MACE-MPA-0 (machine-learned potential) predicts that CMoN₂Ti₂ (space group P3̄m1) (+2.4% [11̄00] uniaxial strain) has a V/N of 10.1 Å3/atom.